Calculations on CoPtCu2 (P4mm) with SCAN yield a density of states within about 0.4 eV of the Fermi level of 0.535 states/eV per atom, a spin polarisation near the Fermi level of -38.23 % and a largest spin moment on one atom of 2.044 μB.
Calculations on TaVNbCN2 (Amm2) ((1,1) superlattice) with rSCAN yield a density of states within about 0.4 eV of the Fermi level of 0.287 states/eV per atom.
With r²SCAN, we obtain for Co4NiPtCu2 (P2/m) ((1,1) superlattice) a density of states within about 0.4 eV of the Fermi level of 0.888 states/eV per atom, a spin polarisation near the Fermi level of -68.74 % and a largest spin moment on one atom of 1.981 μB.
With GW (G0W0 from PBE), we obtain for AlGaAs2 (P3m1) ((1,1) superlattice) a theoretical band gap of 1.53 eV.